Formula & Space group & System & Theory & Remark & Result \\
\hline
cubic Cs2I6LiY & Fm-3m & neutral missing Y atom (v_Y), 40-atom simulation cell, with respect to the elemental phases & r2SCAN & - & formation energy E_f 9.3 eV \\
rhombohedral Al5GaN5P & R3 & - & HSE06 & - & volume 12 Å^3/atom \\
orthorhombic AgCuPt6Zn & Fmm2 & - & LDA & - & density of electronic states g(E) within roughly 0.4 eV on either side of the Fermi level 0.898 states/eV per atom \\
orthorhombic CaHf2O6Sr & Imm2 & - & HSE06 & - & computed largest Eg near the Fermi energy 5.757 eV; computed electronic gap between occupied and empty levels 5.757 eV \\
trigonal Cl3Co & P-31m & 2D sheet, number of layers: 4 & HSE06 & - & computed Eg (direct) 3.381 eV \\
Ni2SnSb & P-6m2 & - & PBEsol & - & formation energy per atom -0.3 eV atom⁻¹ \\
Sc2InS & R3m & (11-20) surface, 5.3 Å film & PBEsol & - & density of electronic states g(E) within roughly 0.2 eV on either side of the Fermi level 0.892 states/eV per atom \\
tetragonal HfNTa2(100) surface & P4/nmm & 9.8 Å thick & r2SCAN & - & WF 3.6 eV \\
ε-Ti2N & P42/mnm & (101) surface, 7.7 Å film & N12 & doubtful: it includes the strain energy of another functional's geometry & surface energy σ 2.7 J/m^2 \\
tetragonal Ba2Ga3Ge4In & P-4m2 & - & TM & - & density of electronic states g(E) within roughly 0.4 eV on either side of the Fermi level 0.347 states/eV per atom \\
orthorhombic Ni5Pt6Si(010) surface & Cmmm & 17.3 Å thick & PBEsol & - & net spin moment 0.3 μB per atom \\
monoclinic BaClN3(010) surface & P21/m & 4.4 Å thick & BEEF-vdW & - & E_vac − E_CBM 2.4 eV \\